First-principles data

1. Ag2RhBr6 (P-31m): r2SCAN+D3(BJ) D(E) averaged from about 0.4 eV below to about 0.4 eV above EF 0.788 states/eV per atom
2. MgSc4In3 (Pmma), neutral indium on the scandium site (site 2 of 2), 32-atom host supercell: r2SCAN+D3(BJ)-ATM+SOC D(E) averaged from about 0.4 eV below to about 0.4 eV above EF 0.724 states/eV per atom
3. Ti2V2CN3 (R-3m), phosphorus substituting for nitrogen (next to 6 V), 1 of 12 replaced: DFT (r2SCAN) D(E) averaged from about 0.4 eV below to about 0.4 eV above EF 0.379 states/eV per atom, spin polarization P close to the Fermi level 7.40 %, net magnetic moment of the simulation cell (spin only) 3.18 μB, maximum site-projected spin moment 1.480 μB
4. Y2Pt5Si2 (P4/mmm), neutral platinum monovacancy (next to 2 Si), 36-atom host supercell: r2SCAN-L D(E) averaged from about 0.4 eV below to about 0.4 eV above EF 0.380 states/eV per atom